Simulation summary

Crystal	Case	Functional	Remark	C_Q (e²qQ/h) of ¹⁷O [MHz]
amorphous InGaZnO_x (In/Ga/Zn molar ratio 2/3/1)	O atom (bonded to 1 In, 1 Ga and 1 Zn at 1.86 to 2.13 Å), defect-free, melt-quenched sample 6	r2SCAN with semicore states	such values missed their lab check; a learned potential made the glass	-1.94